Calculated properties

aluminum-doped 4H-SiC with a doping concentration of 10^20.45 cm⁻³, grown at 2200 °C, an anion share of 1 and a hydrogen pressure of 10^−1 bar by HSE06 defect energies in mass action (remark: hydrogen from H2 or its compound with the anion, whichever gives it the lower chemical potential) → log10 p (cm^-3) 19.65, log10 concentration at the solubility limit (at./cm³) 20.30, dopant supersaturation 0.151 eV